First-principles data

- HfZrSi2Se8 (I-4): DFT-HSE06 energy relative to the composition-weighted average of ZrSiSe4 and HfSiSe4 in their I41/a forms 0.193 meV/atom